{"compound": "a free-standing (111) film of 5 cation layers cut from polar orthorhombic (Pca21) HfO2", "system": "polar axis c, with 1 × (NH2⁻ added on the positive face and H⁺ added on the negative face) per 45 Å² cell", "method": "r2SCAN+rVV10", "remark": "not checked against measurements", "mean bond distance from O to its 4 nearest-neighbor cations at the surface the polarization points toward [Å]": 2.18, "⟨q_Bader⟩ of O_4c at the positive polar surface [e]": -1.34}
{"compound": "unsupported (001) nanosheet comprising 6 cationic layers of t-ZrO2 (P42/nmc)", "system": "indices referred to a 3.6 × 3.6 × 5.2 Å cell, 2 O adsorbed as peroxide per 26 Å² surface cell on each side", "method": "r2SCAN+rVV10", "remark": "not checked against measurements", "⟨M–O⟩ bond length of 4-coordinated surface O atoms [Å]": 2.22, "mean bond length of peroxide O bound to 2 cations (at the surface) [Å]": 2.20}
{"compound": "free-standing (010) slab of polar orthorhombic (Pca21) Hf0.5Zr0.5O2 with 6 cation layers", "system": "polar axis along c, alternating Hf and Zr planes, 4 H2O adsorbed per 27 Å² surface cell on each side", "method": "r2SCAN+rVV10", "remark": "not checked against measurements", "⟨M–O⟩ bond length of 4-coordinated surface O atoms [Å]": 2.18, "mean Bader charge q_B of μ_4-O at the surface [e]": -1.35, "mean cation–OH bond distance for 1-fold coordinated OH at the surface [Å]": 2.02, "average Bader charge of surface OH bonded to 1 cation [e]": -0.66, "⟨M–OH⟩ bond length for surface OH shared by 2 metal centers [Å]": 2.14, "mean QTAIM charge of surface OH with 2 nearest-neighbour cations [e]": -0.68}